| formula | case | method | remark | quadrupole coupling C_Q of ⁶⁷Zn [MHz] |
|---|---|---|---|---|
| amorphous InGaZnO4 with a low mass density of 5.24 g cm⁻³ | Zn atom (bonded to 4 O; 3.06 Å from the defect) at interstitial H (charge -1; as H on metal; nearest metals Zn at 1.6 Å, Zn at 2.6 Å, Ga at 2.7 Å, Zn at 3.1 Å and In at 3.1 Å) | HSE06 on r2SCAN geometries | such values missed their lab check; a learned potential made the glass; usually not the lowest form at this charge | -25.4 |